Computed values

## unsupported 5-cation-layer HfO<sub>2</sub> (111) slab cleaved from the monoclinic P21/c phase, uncapped, biaxial strain: +3%
r2SCAN+rVV10 results
remark: not checked against measurements
d_1,2 (cation layers numbered from the surface, mean of both surfaces): 2.732 Å
d_2,3 (cation layers numbered from the surface, mean of both surfaces): 2.747 Å